Task: estimate the r2SCAN result for HfNbRu2 (Pmma).
Answer: total DOS at the Fermi energy calculated with SOC 0.72 per eV per atom and SOC-corrected cohesive energy 6.69 eV atom⁻¹

Task: estimate the r2SCAN result for CuHgF3 (P-1).
Answer: formation energy -1.59 eV atom⁻¹

Task: estimate the r²SCAN+rVV10 result for CuC5N2H5I (P-1).
Answer: Vzz(Cu) -5.29 ×10²¹ V/m², Cu quadrupolar asymmetry parameter ηQ 0.28, absolute value of eQV_zz/h at the copper nucleus 28.1 MHz, highest-frequency Cu NQR line 14.3 MHz, Vzz(I) 26.8 ×10²¹ V/m² and I quadrupolar asymmetry parameter ηQ 0.39

Q: What does r2SCAN give for Rh6Ge2Si (P-62m)?
A: The bare plasma frequency ωpl is 2.70 eV, the rms Fermi velocity ⟨v_F²⟩^(1/2) is 2.18 ×10⁵ m/s, the bulk resistivity × electron mean free path is 16.5 ×10⁻¹⁶ Ω m², the smallest principal plasma frequency is 2.22 eV, the highest plasma frequency ωp in any direction is 2.90 eV and the product of bulk resistivity and mean free path (ρ0λ) along the optimal axis is 14.0 ×10⁻¹⁶ Ω m².

Task: estimate the r²SCAN+U result for CoRuIr2O8 (Cmmm).
Answer: Co 3d partial density of states at the Fermi level per eV per Co atom 0.11, Ru 4d partial density of states at the Fermi level per eV per Ru atom 0.30, Ir 5d partial density of states at the Fermi level per eV per Ir atom 0.25 and O 2p partial density of states at the Fermi level per eV per O atom 0.088

Task: estimate the r2SCAN result for LuRuGe (Pnma).
Answer: bare plasma frequency ωpl 3.26 eV, rms Fermi velocity ⟨v_F²⟩^(1/2) 3.02 ×10⁵ m/s, bulk resistivity × electron mean free path 15.0 ×10⁻¹⁶ Ω m², smallest principal plasma frequency 2.27 eV, highest plasma frequency ωp in any direction 4.13 eV and product of bulk resistivity and mean free path (ρ0λ) along the optimal axis 10.1 ×10⁻¹⁶ Ω m²

Task: estimate the r2SCAN result for TbAlTeO6 (P312).
Answer: NN Al–O separation 1.91 Å, NN Te–O separation 1.92 Å and NN Tb–O separation 2.32 Å

Task: estimate the r2SCAN result for Y2ScRhAl3Ge2 (Amm2).
Answer: formation energy -0.94 eV atom⁻¹

Q: What does r2SCAN give for Ag5Zn (Cm)?
A: The Vzz(Zn) is -0.50 ×10²¹ V/m², the Zn quadrupolar asymmetry parameter ηQ is 0.94, the absolute value of eQV_zz/h at the zinc nucleus is 1.48 MHz and the highest-frequency Zn NQR line is 0.394 MHz.

Q: What does r2SCAN give for Rb3MgH5 (I4/mcm)?
A: The Bader volume averaged over Rb sites is 29.9 Å^3, the Bader volume averaged over Mg sites is 7.2 Å^3 and the Bader volume averaged over H sites is 18.9 Å^3.

Q: What does r2SCAN give for Cu3P8S6Cl3 (Pnma)?
A: The effective mass of electrons is 4.60 m₀.

Task: estimate the r²SCAN+rVV10 result for C3H8N4O2 (P2_1/c).
Answer: Bader volume averaged over C sites 7.3 Å^3, Bader volume averaged over H sites 4.9 Å^3, Bader volume averaged over O sites 16.2 Å^3 and Bader volume averaged over N sites 12.0 Å^3